{"formula": "Hf2ZrS3Se3", "sg": "No. 8", "xc": "SCAN0", "computed smallest valence-to-conduction band gap at the same k-point [eV]": 2.386}
{"formula": "MgHg5Te6", "sg": "No. 156", "case": "[11-20] axis strained uniaxially by +0.5%", "xc": "PBEsol+D3(BJ)", "ΔE vs. the undeformed cell [meV atom⁻¹]": 0.129, "uniaxial stress (tension positive) [GPa]": 0.233}